Q: What does transition-state theory on ωB97M-V//r2SCAN+rVV10 give for the reaction [C6H6N]* + GaCl3 → Cl* + [C6H6N]GaCl2 at a full inhibitor layer of aniline (bound by aniline + OH* → C6H6N* + H2O; 4.2 per nm²), less one molecule per cell, on a-HfO$_{2}$ with a surface OH coverage of 6.7 per nm² (in-plane cell area 1.19 nm², pressure of the gas 10 Pa) (remark: not checked against measurements; from a constrained structure, not a true saddle; in the adsorbed product the ligand only bridges to the surface; one patch of a glass that a learned potential made; with estimated vibrations)?
A: The log10 of the site-normalized net reaction rate in s⁻¹ at 150 °C, with competing channels neglected is 4.2, the log10 of the site-normalized net reaction rate in s⁻¹ at 250 °C, with competing channels neglected is 4.2 and the log10 of the site-normalized net reaction rate in s⁻¹ at 350 °C, with competing channels neglected is 4.1.